1. amorphous In-Ga-Zn oxide (In:Ga:Zn = 2:3:1), O atom (neighbours Ga at 1.87 Å (which has 4 O), Zn at 2.03 Å (4 O), In at 2.19 Å (4 O); 2.61 Å from the defect) at interstitial H (charge -1; as H on metal; nearest metals Ga at 1.6 Å, In at 1.9 Å, Ga at 2.9 Å, In at 3.3 Å and Ga at 3.4 Å): LAK ΔSCF on r²SCAN geometries (remark: not checked against measurements; a learned potential made the glass; usually not the lowest form at this charge; includes a lasting rearrangement of the glass; without the cell's charged background, about 0.2 eV higher per unit of positive charge) core-level O 1s binding-energy shift (relative to its element's mean in the defect-free film) -0.43 eV
2. Al2SiO5 on GaN(0001), added O atom (bonded to 3 Ga at 1.90 to 1.92 Å; 1.2 Å into the GaN from the interface at the N face (000-1) of GaN) at an N dangling bond (backed by three Ga) with O in place of the N (charge 0; 1.2 Å into the GaN from the interface at the N face (000-1) of GaN) in a stack: HSE06 ΔSCF (remark: atoms' shifts narrowly missed their lab check; one small model of the interface; includes this model's interface dipole) core-level O 1s binding-energy shift (relative to the mean line inside the amorphous Al2SiO5 without the defect) -0.44 eV
3. amorphous HfO2 film on amorphous InGaZnO4, O atom (bonded to 1 In at 2.07 Å, 1 Hf at 2.07 Å and 2 Zn at 2.18 to 2.25 Å; bonded to the added Hf; 2.5 Å into the amorphous InGaZnO4 from the interface) at Hf on Ga's site with added H (charge +2; 2.3 Å into the amorphous InGaZnO4 from the interface) in a stack: HSE06 ΔSCF (remark: atoms' shifts narrowly missed their lab check; one small model of the interface; includes a wider rearrangement of the stack) core-level O 1s binding-energy shift (relative to the same atom without the defect) 0.84 eV
4. amorphous ZrO2 film on amorphous Al2O3, O atom (bonded to 1 Al at 1.82 Å and 2 Zr at 2.08 to 2.13 Å; 2.5 Å from the defect's centre; at the interface) at an O vacancy (charge 0; 1.8 Å into the amorphous ZrO2 from the interface) in a stack: PBEsol ΔSCF on HSE06 geometries (remark: atoms' shifts narrowly missed their lab check; one small model of the interface) core-level O 1s binding-energy shift (relative to the mean line inside the amorphous ZrO2 without the defect) 0.27 eV, initial-state part of the O 1s shift (relative to the mean line inside the amorphous ZrO2 without the defect) 0.11 eV, final-state (screening) part of the O 1s shift (relative to the mean line inside the amorphous ZrO2 without the defect) 0.16 eV
5. HfO2 on Si(001) with an interfacial SiO2 layer, O atom (bonded to 3 Hf at 2.09 to 2.17 Å; 4.8 Å from the defect's centre; 3.3 Å into the amorphous HfO2 from the SiO2/HfO2 interface nearest the channel's upper face) at an O vacancy (charge 0; 2.7 Å into the amorphous HfO2 from the SiO2/HfO2 interface nearest the channel's upper face) in a stack: r²SCAN ΔSCF on HSE06 geometries (remark: atoms' shifts narrowly missed their lab check; one small model of the interface) core-level O 1s binding-energy shift (relative to the same atom without the defect) -0.03 eV
6. amorphous HfO2 film on amorphous SiO2, O atom (bonded to 3 Hf at 2.03 to 2.11 Å; 2.5 Å from the defect's centre; 3.4 Å into the amorphous HfO2 from the interface) at interstitial O (charge -2; 2.8 Å into the amorphous HfO2 from the interface) in a stack: PBEsol ΔSCF on HSE06 geometries (remark: atoms' shifts narrowly missed their lab check; one small model of the interface; includes a wider rearrangement of the stack; atoms move off their sites) core-level O 1s binding-energy shift (relative to the mean line inside the amorphous HfO2 without the defect) -0.56 eV, initial-state part of the O 1s shift (relative to the mean line inside the amorphous HfO2 without the defect) -0.60 eV, final-state (screening) part of the O 1s shift (relative to the mean line inside the amorphous HfO2 without the defect) 0.04 eV
7. amorphous Ga-Zn oxide (Ga:Zn = 1:2), O atom (of a hydroxyl; neighbours Ga at 1.96 Å (which has 6 O), Zn at 2.07 Å (4 O); H at 0.970 Å; 0.97 Å from the defect) at interstitial H (charge -1; as a hydroxyl; nearest metals Ga at 2.4 Å, Ga at 2.6 Å, Zn at 2.6 Å, Zn at 2.8 Å and Zn at 3.0 Å): HSE06 ΔSCF on r²SCAN geometries (remark: a learned potential made the glass; metals trap two of the electrons, and in HSE06 such forms are almost never as stable as charge +1; without the cell's charged background, about 0.2 eV higher per unit of positive charge) core-level O 1s binding-energy shift (relative to its element's mean in the defect-free film) 1.15 eV
8. HfO2/SiO2 on Si0.75Ge0.25(001) strained to Si, O atom (bonded to 2 Si at 1.61 to 1.64 Å with an angle of 132°; 4.2 Å from the defect's centre; 0.8 Å into the amorphous SiO2 from the Si0.75Ge0.25/SiO2 interface at the channel's upper face) at a Si vacancy with added 2 H (charge -1; spin moment 1 μB; 2.5 Å into the Si0.75Ge0.25 from the Si0.75Ge0.25/SiO2 interface at the channel's upper face) in a stack: HSE06 ΔSCF (remark: atoms' shifts narrowly missed their lab check; one small model of the interface; the alloy is an ordered stand-in; the mean of any spin-split line) core-level O 1s binding-energy shift (relative to the mean line inside the amorphous SiO2 on the channel's upper face without the defect) -0.75 eV
9. W(110)/a-Al2O3/W(110) stack with 6.2 extra O atoms per nm², O atom (bonded to 1 Si at 1.61 Å and 2 Al at 1.83 to 1.97 Å; bonded to the added Si; 3.8 Å into the amorphous Al2O3 from the electrode's outer plane) at Si on Al's site (3.1 Å into the amorphous Al2O3 from the electrode's outer plane) in a stack: PBEsol ΔSCF on r²SCAN geometries (remark: atoms' shifts narrowly missed their lab check; one small model of the interface; the stack has a lower, rebuilt form; includes a wider rearrangement of the stack) core-level O 1s binding-energy shift (relative to the same atom without the defect) 0.91 eV, initial-state part of the O 1s shift (relative to the same atom without the defect) 0.86 eV, final-state (screening) part of the O 1s shift (relative to the same atom without the defect) 0.05 eV
10. amorphous In-Ga oxide (In:Ga = 1:5), O atom (neighbours Ga at 1.84 Å (which has 5 O), Ga at 1.88 Å (4 O), Ga at 2.05 Å (4 O); 2.45 Å from the defect) at an O vacancy with one H 2.2 Å away (charge -1; as H on metal; the missing O was bonded to 3 Ga; the metals nearest to the vacant site are Ga at 1.5 Å, Ga at 1.6 Å, Ga at 2.2 Å, In at 3.2 Å and Ga at 3.4 Å): HSE06 ΔSCF on r²SCAN geometries (remark: not checked against measurements; a learned potential made the glass; metals trap two of the electrons, and in HSE06 such forms are almost never as stable as charge +1; without the cell's charged background, about 0.2 eV higher per unit of positive charge) core-level O 1s binding-energy shift (relative to its element's mean in the defect-free film) -0.15 eV
11. a-InGaZnO (In:Ga:Zn = 2:1:3), O atom (neighbours Ga at 1.87 Å (which has 4 O), Zn at 2.00 Å (4 O), Zn at 2.01 Å (4 O), In at 2.23 Å (3 O); 3.14 Å from the defect) at an O vacancy holding one H (charge -1; as H on metal; the missing O was bonded to 2 In and 2 Zn; nearest metals Zn at 1.8 Å, Zn at 1.9 Å, In at 2.4 Å, In at 3.1 Å and Zn at 3.5 Å): r²SCAN ΔSCF (remark: not checked against measurements; a learned potential made the glass; the structure isn't a minimum in HSE06; it may ionize in a larger cell; metals trap two of the electrons, and in HSE06 such forms are almost never as stable as charge +1; without the cell's charged background, about 0.2 eV higher per unit of positive charge) core-level O 1s binding-energy shift (relative to its element's mean in the defect-free film) -0.02 eV
12. rhombohedral LaAlO3 [R-3c], Sn_{Al} defect, charge -1, atom: O with 1 Al at 1.80 Å, 1 Sn at 2.18 Å and 3 La at 2.28 to 3.23 Å, 2.2 Å from the defect: r²SCAN ΔSCF (remark: such values missed their lab check) core-level O 1s binding-energy shift (relative to the perfect crystal) -1.06 eV, initial-state part of the O 1s shift (relative to the perfect crystal) -0.72 eV, final-state (screening) part of the O 1s shift (relative to the perfect crystal) -0.34 eV
13. uncovered (111) face of copper, O atom (bonded to C and Si; one of 2 alike) of intact adsorbed SiPh(OMe)3, coverage 0.67 per nm²: RPBE ΔSCF on r²SCAN+rVV10 geometries (remark: not checked against measurements; the hole is probably overscreened in this small cell; a charge-transfer final state, so the main line may lie higher) core-level O 1s binding-energy shift (relative to O bonded to C and Si in gaseous SiPh(OMe)3, after adding the adsorbate-free surface's work function) 0.05 eV
14. bare Rh(111), O atom (in C5H7O2; bonded to C, and to Rh of the surface) of the adsorbed product of the step Cu(acac)2 → Cu(acac)* + acac*, coverage 1.01 per nm²: PBEsol ΔSCF on r²SCAN+rVV10 geometries (remark: not checked against measurements; the product may have lower forms) core-level O 1s binding-energy shift (relative to O bonded to 2 H in gaseous H2O, after adding the adsorbate-free surface's work function) -4.25 eV
15. m-HfO2(001) between two Ti3AlC(001) contacts, O atom (bonded to 3 Hf at 2.06 to 2.36 Å and 1 Ti at 2.26 Å; 3.9 Å from the defect's centre; 3.1 Å into the monoclinic HfO2(001) from the electrode's outer plane) at Cl on C's site (0.8 Å into the electrode from the electrode's outer plane) in a stack: PBEsol ΔSCF on r²SCAN geometries (remark: atoms' shifts narrowly missed their lab check; one small model of the interface; includes a wider rearrangement of the stack; the stack's own moments are left out; the shift's zero is unsure by a few tenths of an eV) core-level O 1s binding-energy shift (relative to the mean line 3 to 5.5 Å from the metal in the monoclinic HfO2(001) without the defect) -0.12 eV, initial-state part of the O 1s shift (relative to the mean line 3 to 5.5 Å from the metal in the monoclinic HfO2(001) without the defect) 0.17 eV, final-state (screening) part of the O 1s shift (relative to the mean line 3 to 5.5 Å from the metal in the monoclinic HfO2(001) without the defect) -0.29 eV
16. bare, unpassivated (111) Cu2O, O atom (bonded to C, and to 2 Cu of the surface) of intact adsorbed Mo(CO)6, coverage 0.81 per nm²: HSE06 ΔSCF on r²SCAN+rVV10 geometries (remark: not checked against measurements; another termination may be more stable; the surface is metastable, as it has a lower form; partly dissociated, with a bond stretched by over 18%; includes a rearrangement of the slab; a bond of the surface opens; less sure, as electrons probably drifted into a level that the hole pulls down) core-level O 1s binding-energy shift (relative to O bonded to C in gaseous hexacarbonylmolybdenum) -3.23 eV
17. amorphous Ga-Zn oxide (Ga:Zn = 1:5), O atom (neighbours Ga at 1.82 Å (which has 3 O), Ga at 1.88 Å (4 O), Zn at 2.05 Å (4 O); 2.54 Å from the defect) at an O vacancy holding one H (charge +1; as H on metal; the missing O was bonded to 1 Ga and 3 Zn; nearest metals Ga at 1.8 Å, Zn at 2.1 Å, Zn at 2.6 Å, Zn at 2.8 Å and Ga at 3.2 Å): r²SCAN ΔSCF (remark: not checked against measurements; a learned potential made the glass; without the cell's charged background, about 0.2 eV higher per unit of positive charge) core-level O 1s binding-energy shift (relative to its element's mean in the defect-free film) 0.56 eV
18. amorphous In-Ga mixed oxide with a molar In-to-Ga ratio of 1:2, O atom (neighbours Ga at 1.83 Å (which has 4 O), Ga at 1.93 Å (4 O), Ga at 1.94 Å (5 O)), defect-free, quenched sample 6: LAK ΔSCF on r²SCAN geometries (remark: not checked against measurements; a learned potential made the glass) core-level O 1s binding-energy shift (relative to its element's mean in the defect-free film) 0.66 eV
19. a-InGaZnO (In:Ga:Zn = 3:2:1), O atom (neighbours Ga at 1.87 Å (which has 4 O), Zn at 1.91 Å (3 O), In at 2.18 Å (5 O), In at 2.48 Å (6 O); 2.47 Å from the defect) at an O vacancy (charge +2; the missing O was bonded to 2 In, 1 Ga and 1 Zn; nearest metals In at 2.3 Å, In at 2.3 Å, Ga at 2.3 Å, Zn at 2.4 Å and Ga at 3.6 Å): HSE06 ΔSCF on r²SCAN geometries (remark: not checked against measurements; a learned potential made the glass; includes a lasting rearrangement of the glass; without the cell's charged background, about 0.2 eV higher per unit of positive charge) core-level O 1s binding-energy shift (relative to its element's mean in the defect-free film) 1.50 eV
20. anatase TiO2(001) hydroxylated to 4.7 terminal OH groups/nm², O atom (bonded to H and O; donating an H bond to O) of intact adsorbed H2O2, coverage 0.78 per nm²: HSE06 ΔSCF on r²SCAN+rVV10 geometries (remark: not checked against measurements; the real surface's full reconstruction is left out; less sure, as electrons probably drifted into a level that the hole pulls down) core-level O 1s binding-energy shift (relative to O bonded to H and O in gaseous H2O2) -1.32 eV
21. wurtzite BeO [P6_3mc], V_{O}–H_{i} pair, charge -3, atom: O with 3 Be at 1.52 to 1.57 Å, 2.1 Å from the defect: r²SCAN ΔSCF (remark: such values missed their lab check) core-level O 1s binding-energy shift (relative to the perfect crystal) -3.37 eV, initial-state part of the O 1s shift (relative to the perfect crystal) -3.30 eV, final-state (screening) part of the O 1s shift (relative to the perfect crystal) -0.07 eV
22. SiO2 layer on the 4H-SiC(1-100) surface, O atom (bonded to 3 Si at 1.83 to 1.85 Å; 4.0 Å from the defect's centre; 1.3 Å into the 4H-SiC from the interface) at interstitial C (charge +2; 1.6 Å into the amorphous SiO2 from the interface) in a stack: r²SCAN ΔSCF on HSE06 geometries (remark: atoms' shifts narrowly missed their lab check; one small model of the interface; includes a wider rearrangement of the stack; atoms move off their sites) core-level O 1s binding-energy shift (relative to the same atom without the defect) 2.50 eV
23. a-Al2O3 (7.2 F/nm²), O atom (bonded to C and Al, and to Al of the surface) of intact adsorbed AlMe2(OiPr), coverage 0.90 per nm²: r²SCAN ΔSCF on r²SCAN+rVV10 geometries (remark: not checked against measurements; one small patch, and a learned potential made the glass; the surface is metastable, as it has a lower form; a bond of the surface opens) core-level O 1s binding-energy shift (relative to O bonded to C and Al in gaseous AlMe2(OiPr)) 1.62 eV, initial-state part of the O 1s shift (relative to O bonded to C and Al in gaseous AlMe2(OiPr)) 2.40 eV, final-state (screening) part of the O 1s shift (relative to O bonded to C and Al in gaseous AlMe2(OiPr)) -0.78 eV
24. amorphous HfO2 film on amorphous In2O3, O atom (bonded to 1 N at 1.31 Å and 2 In at 2.26 to 2.34 Å; bonded to the added N; 1.7 Å into the amorphous In2O3 from the interface) at an O vacancy with 2 N in place of 2 O beside it (charge +5; spin moment 1 μB; 0.7 Å into the amorphous In2O3 from the interface) in a stack: PBEsol ΔSCF on HSE06 geometries (remark: atoms' shifts narrowly missed their lab check; one small model of the interface; the mean of any spin-split line; includes a wider rearrangement of the stack; an unsure alignment; atoms move off their sites; the defect has rebonded away from its first site) core-level O 1s binding-energy shift (relative to the same atom without the defect) 1.81 eV
25. beta-Ga2O3, Be_{Ga}–S_{O} pair, charge +3, on the O site with 4 Ga at 1.87 to 2.07 Å and the Ga site with 6 O at 1.94 to 2.07 Å, atom: O with 1 S at 1.59 Å and 1 Ga at 1.92 Å, 1.6 Å from the defect: PBEsol ΔSCF on r²SCAN geometries (remark: such values missed their lab check) core-level O 1s binding-energy shift (relative to the same site in the perfect crystal) 2.76 eV, core-level O 1s binding-energy shift (relative to the mean over O's sites in the perfect crystal) 2.54 eV
26. Si2N2O on Si(001), O atom (bonded to 3 Si at 1.77 to 1.87 Å; 0.7 Å from the defect's centre; 3.2 Å into the amorphous Si2N2O from the interface) at an N vacancy (charge +1; 2.7 Å into the amorphous Si2N2O from the interface) in a stack: r²SCAN ΔSCF on HSE06 geometries (remark: atoms' shifts narrowly missed their lab check; one small model of the interface; atoms move off their sites) core-level O 1s binding-energy shift (relative to the mean line inside the amorphous Si2N2O without the defect) 1.96 eV
27. amorphous In-Ga mixed oxide with a molar In-to-Ga ratio of 2:1, O atom (neighbours In at 2.16 Å (which has 5 O), In at 2.21 Å (6 O), In at 2.22 Å (6 O), In at 2.31 Å (5 O)), defect-free, quenched sample 3: HSE06 ΔSCF on r²SCAN geometries (remark: not checked against measurements; a learned potential made the glass) core-level O 1s binding-energy shift (relative to its element's mean in the defect-free film) -0.06 eV
28. hydroxylated (-111) face of monoclinic-phase HfO2 bearing 2.3 terminal and 2.3 bridging OH groups per square nanometer, O atom (bonded to N, and to Hf of the surface) of intact adsorbed Co(CO)3(NO), coverage 0.76 per nm²: HSE06 ΔSCF on r²SCAN+rVV10 geometries (remark: not checked against measurements; a bond of the surface opens) core-level O 1s binding-energy shift (relative to O bonded to N in gaseous Co(CO)3(NO)) -2.34 eV
29. hydroxylated α-cristobalite SiO2(101) (single silanols, 4.9 OH/nm²), O atom (in C5H5O3Ru; bonded to 2 O) of the adsorbed product of the step O-Ru(C5H5)* + O3 → O-Ru(C5H5O3)* (earlier: RuCp2 binds at O-H and loses Cp as CpH), coverage 0.61 per nm²: r²SCAN ΔSCF on r²SCAN+rVV10 geometries (remark: not checked against measurements; the product may have lower forms; less sure, as electrons probably drifted into a level that the hole pulls down) core-level O 1s binding-energy shift (relative to O bonded to 2 O in gaseous O3) -7.07 eV, final-state (screening) part of the O 1s shift (relative to O bonded to 2 O in gaseous O3) -2.31 eV
30. amorphous Al2O3 film on amorphous In3GaZn2O8, O atom (bonded to 2 Al at 1.74 to 1.78 Å with an angle of 121°; 2.4 Å from the defect's centre; 0.4 Å into the amorphous In3GaZn2O8 from the interface) at C on O's site with added H (charge +5; 0.7 Å into the amorphous In3GaZn2O8 from the interface) in a stack: HSE06 ΔSCF (remark: atoms' shifts narrowly missed their lab check; one small model of the interface; includes a wider rearrangement of the stack; an unsure alignment; atoms move off their sites) core-level O 1s binding-energy shift (relative to the mean line inside the amorphous In3GaZn2O8 without the defect) 0.03 eV
31. a-InGaZnO (In:Ga:Zn = 5:1:6), O atom (neighbours Zn at 1.88 Å (which has 4 O), Zn at 1.95 Å (4 O), In at 2.14 Å (4 O); 2.34 Å from the defect) at an O vacancy with one H 2.6 Å away (charge -1; as H on metal; the missing O was bonded to 2 In and 2 Zn; the metals nearest to the vacant site are In at 1.6 Å, In at 1.9 Å, Zn at 2.6 Å, Zn at 2.7 Å and Zn at 2.9 Å): LAK ΔSCF on r²SCAN geometries (remark: not checked against measurements; a learned potential made the glass; it may ionize in a larger cell; metals trap two of the electrons, and in HSE06 such forms are almost never as stable as charge +1; without the cell's charged background, about 0.2 eV higher per unit of positive charge) core-level O 1s binding-energy shift (relative to its element's mean in the defect-free film) -0.77 eV
32. a-InGaZnO (In:Ga:Zn = 5:1:3), O atom (neighbours In at 2.06 Å (which has 4 O), In at 2.21 Å (6 O), In at 2.24 Å (5 O), In at 2.25 Å (6 O); 2.52 Å from the defect) at an O vacancy (charge +2; the missing O was bonded to 3 In and 1 Zn; nearest metals Zn at 2.2 Å, In at 2.4 Å, In at 2.5 Å, In at 2.6 Å and In at 3.0 Å): LAK ΔSCF on r²SCAN geometries (remark: not checked against measurements; a learned potential made the glass; without the cell's charged background, about 0.2 eV higher per unit of positive charge) core-level O 1s binding-energy shift (relative to its element's mean in the defect-free film) 0.28 eV